Calculated properties

BaAlGaO4 (space group P63); LAK; calculated band gap 4.08 eV
ScBiS2, slab model of the (010) surface, film thickness ca. 7 Å, Miller–Bravais indices {11-20} in the underlying hexagonal lattice; HSE06 (remark: doubtful); calculated band gap 0.45 eV
SrTcO3, slab model of the (110) surface, ~10 Å thick, indexed on the ordered crystal's axes, outermost O replaced by Se; LDA (remark: doubtful: the gap is so narrow that the bands may be crossed or inverted); calculated band gap 0.09 eV
ScAgTe2 (space group P-3m1); LAK; calculated band gap 0.57 eV
(1 0 0) CsMgBi surface (space group P4/nmm), 7.5 Å thick film; HSE12s; calculated band gap 0.86 eV
InGa3PSb3 (space group P1); HSE06; calculated band gap 0.00 eV
(1 0 0) Fr2AgAuCl6 surface (space group I4/mmm), 10.9 Å thick film; HSE06; calculated band gap 2.28 eV
ferroelectric LiTaO3 (space group R3c); mBEEF; calculated band gap 4.40 eV; vs experiment: band gap 4.7 eV
NbV5C4 (space group P4/m); PBEsol; calculated band gap 0.00 eV
Co2Pt (space group I41/amd); N12; calculated band gap 0.00 eV
VW3CN3 (space group P3m1); HSE06; calculated band gap 0.00 eV
MnAu2Zn (space group Fm-3m); BEEF-vdW; calculated band gap 0.00 eV
(1 0 0) PtZn3 surface (space group Pmmn), 4.4 Å thick film; PBEsol; calculated band gap 0.00 eV
HfZrS2Se2 (space group C2/m), 2D sheet, N = 2 layers; r²SCAN+rVV10; calculated band gap 1.03 eV
MgAuInTe3 (space group P1); evGW0@r²SCAN; calculated band gap 0.54 eV
(0 1 0) magnesium orthogermanate surface (space group Pbam), 18.0 Å thick film; r2SCAN; calculated band gap 4.02 eV; vs experiment: Mg2GeO4 (spinel, Fd-3m): optical gap 5.1 eV (film, spectroscopic ellipsometry)